First-principles data

Ir(CF<sub>3</sub>C(O)CC(CF<sub>3</sub>)O) on the Ir(100) surface | r2SCAN+rVV10//rev-vdW-DF2 (remark: the same calculation in rev-vdW-DF2 missed its lab check) | formation energy relative to Ir(s), H<sub>2</sub>O(g), CH<sub>4</sub>(g), HF(g) and H<sub>2</sub>(g): 9.47 eV